DFT (LDA) run on Au₂CoSnS₄ (I-42m) (remark: doubtful: it includes the strain energy of another functional's geometry) finished: formation energy = -0.17 eV/atom